mBEEF predicts that a (100) slab of zirconium iridium arsenide (ZrIrAs) (Imm2) (film 6.2 angstroms in thickness) (remark: doubtful: it includes the strain energy of another functional's geometry) has a surface energy γ of 1.79 J m-2.

LDA gives a neutral vacant Al site (Va_Al) (next to 5 Al, 4 Cu and 2 Ir) in Ir-Cu-Al compound Ir2Cu3Al5 (C2/m) (30-atom supercell, elemental reference states) (remark: doubtful: it includes the strain energy of another functional's geometry) a defect formation energy of 2.96 eV.

BEEF-vdW predicts that scandium molybdenum nitride (Sc7MoN8) (P4/mmm) (two widely spaced dopants) (remark: doubtful: it includes the strain energy of another functional's geometry) has a defect–defect interaction energy (negative if attractive) of -0.118 eV.

r2SCAN+D3(BJ) gives W3MoS5Te3 (Cm) a lattice parameter a of 27.41 Å, a b lattice parameter of 3.301 Å and a lattice constant c of 5.663 Å.